At the ωB97M-V/C-PCM//B3LYP-D4 level, the Ge-O cleavage reaction in the wet etch of Ge silicate by aqueous OH⁻ (model cluster GeF3-OSi(OH)3) (3 additional explicit water molecules, 1 M etchant, associative mechanism) (remark: this method missed its lab check; no saddle was found, so a constrained structure stands in for it) shows a relative Gibbs energy of TS1 (Ge-O formation, 25 °C, separated reactants taken as zero) of -27.7 kJ/mol. At the LC-ωPBE-D3(BJ)/SMD//B3LYP-D4 level, aq. HO2⁻ oxidation of SiF3-SiH(SiH3)2 (Si-Si bond, Si cluster model) (3 additional explicit water molecules, 1 M etchant, stepwise oxidation) (remark: this method missed its lab check; no saddle was found, so a constrained structure stands in for it) shows a relative Gibbs energy of TS1 (Si-O formation, 25 °C, separated reactants taken as zero) of 24.3 kJ/mol.